Simulation summary

| crystal | symmetry | method | volume [A^3/atom] |
|---|---|---|---|
| In5 P2 Sb3 | Imm2 | DFT (LDA) | 30 |
| In2SnSi3O11 | P1 | MACE-MPA-0+D3(BJ) (machine-learned potential) | 14 |